## Ca₂VO₄(O₂) (space group P2₁/c, no. 14)
r2SCAN+U results
volume: 14 Å³/atom

## Nb6PtAl (space group Pm-3), (100) surface
r²SCAN results
surface energy: 2.4 J/m2

## Ba₅Bi₆O₁₈ (space group P1, no. 1)
r²SCAN results
width of the clear window above the lowest plasmon: 0.37 eV
width of the hyperbolic range of photon energy: 0.61 eV
chroma C*: 6
lightness L*: 43
redness a*: -3
yellowness b*: -5

## HfTaSb (space group Pnma, no. 62), spin-orbit: if heavy
the bands' velocities (r2SCAN, with PBEsol's spin-orbit correction) results
plasma energy in r2SCAN, with any correction for spin-orbit coupling: 2.49 eV

## Rb₂MgGeO₄ (space group Pca2₁, no. 29)
HSE results
volume: 17 Å³/atom

## Sr3WO6 (space group P21/c)
an optimally tuned hybrid with spin-orbit coupling results
computed band gap: 5.2 eV

## LSO (lutetium orthosilicate)
r²SCAN results
net moment: 0.0 μB/atom

## Pd2PtHgIn2 (space group Pmc21)
r2SCAN, from the optical spectrum results
plasma energy of the free electrons: 6.30 eV

## Mg₄MnO₅ (space group I4/m, no. 87)
r2SCAN+U results
computed least direct gap: 3.46 eV

## Be₂GaN (space group P6₃/mmc, no. 194)
r²SCAN results
volume: 10 Å³/atom

## Al2S3 (space group Imm2)
r²SCAN results
volume: 22 Å³/atom

## La2B5 (space group P21/c)
r²SCAN results
energy of formation: -0.5 eV/atom